[mBEEF] InAu5 (#12): near-Fermi-level density of states (DOS, window half-width ≈ 0.2 eV) = 0.291 states/eV per atom